Compound  Space group  System  Theory  Result
Bi₂MgHfO₆  R3, No. 146  -  r²SCAN  magnetic moment 0.00 μ_B/atom
ReP₃  Pnma, No. 62  (011)-oriented surface  r²SCAN  E_vac − EF 5.13 eV
HfTaGaC  P6₃mc, No. 186  -  r²SCAN  E_form -0.73 eV per atom
NbIBr₃  Immm, No. 71  (011)-oriented surface  the study of adsorption in HSE06 (starting from r²SCAN+rVV10's structures)  hydrogen adsorption energy calculated with the HSE06 hybrid functional 0.46 eV
LaCuCdP₂  P3m1, No. 156  -  HSE06  calculated direct band gap 1.51 eV; calculated electronic band gap Eg with SOC included 0.55 eV
PmAg2Cd  Fm-3m  (331) surface  r²SCAN  γ_surf 1.02 J m-2
NaSn₄Se₅  I4/m, No. 87  -  r²SCAN+rVV10  E_form -0.60 eV per atom
Er₂Sn₂O₇  Fd3̄m, No. 227  -  r²SCAN+rVV10  ρ_calc 8.29 g cm⁻³; energy above the convex hull of competing phases -52 meV/atom
KScS₂  R3̄m, No. 166  -  r²SCAN  ρ_calc 2.68 g cm⁻³; energy of cohesion 4.72 eV per atom
Ti₄ON₄  I4/m, No. 87  (100)-oriented surface  r²SCAN+rVV10  E_vac − EF 3.90 eV
Hf₃O₃N₂  Cmcm, No. 63  -  r²SCAN  calculated direct band gap 3.88 eV
Sb₅Se  Imm2, No. 44  (121)-oriented surface  r²SCAN+rVV10  γ_surf 0.37 J m-2
Nb₂Be₃Si  Fmmm, No. 69  Clᵢ defect  r²SCAN  Eb of one added Cl atom -3.59 eV; excess volume of the cell with one added Cl atom over the pristine cell 18.3 Å³; Cl-induced change in net cell magnetic moment (one atom added) 0.00 Bohr magnetons
Ag17In9  Cm  compare: mixture  PBEsol against the same mixture relaxed again  ΔE vs. competing-phase mixture (PBEsol) -2 meV/atom
Sc₂CuAl  P4/mmm, No. 123  -  r²SCAN+rVV10  magnetic moment 0.00 μ_B/atom
MnPt5In  P4/mmm  -  r²SCAN  E_form -0.41 eV per atom
ScHfSn  P4/nmm  -  r²SCAN  equilibrium crystal shape (ECS) elongation 1; Wulff shape flatness 1.734; largest {hkl} Wulff area fraction 41 %; ⟨γ⟩_Wulff 1.19 J m-2; 5 nm particle formation energy -0.317 eV per atom; Wulff shape sphericity Ψ 0.86
Ca₄As₂Te  I4̄2d, No. 122  -  r²SCAN+rVV10  mean atomic volume 26.6 Å^3/atom
Ca₂Ni₁₆Ga  R3m, No. 160  (112̄0)-oriented surface  r²SCAN  γ_surf 1.82 J m-2
Y7HfPd8Bi8  F-43m  (100) surface  r²SCAN  γ_surf 1.02 J m-2
La₂Zn₂O₅  C2/c, No. 15  -  HSE06  calculated electronic band gap 4.09 eV
V4Ni2P3  Amm2  -  r²SCAN  lowest antisite pair formation energy 0.55 eV
Rb₃ReN₃  P2₁/c, No. 14  Hᵢ defect  the study of a defect (r²SCAN, against HSE06's band edges)  defect formation energy of interstitial hydrogen in the +1 charge state for EF at the top of the valence band 0.13 eV; ΔEf of the defect at midgap under optimal growth conditions for its formation 1.16 eV
Ti3ZnB4  P-6m2  (0001) surface  r²SCAN  γ_surf 1.85 J m-2